Calculated properties

## cubic MnO2 [Fd-3m, #227]
GGA-PBE results
ρ: 4.295 g/cc
average distance from each atom to its closest neighbor: 1.922 Å
lattice constant a: 8.132 Å
average distance from the Mn site to its 6 nearest neighbors: 1.922 Å
measured: a = 8.029 Å (spinel (λ)); MnO2 (phase not stated): density 5026 kg/m³ (298 K)

## NbMoN2 [P-6m2]
GGA-PBEsol results
volume: 10.3 Å3/atom

## orthorhombic Al5P2As2Sb [Imm2, #44]
GFN1-xTB (tight binding) results
volume: 22.1 Å3/atom

## tetragonal CaTl2Si2 [P4mm, #99], biaxially strained by -0.5% in the (110) plane
SevenNet-0 (machine-learned potential) results
energy relative to the unstrained structure: 0.249 meV per atom
mean in-plane stress (negative in compression): -0.263 GPa